Calculated properties

GGA-PBEsol predicts that COSrZn2 (P3m1, trigonal) has a ΔEf of -0.48 eV per atom.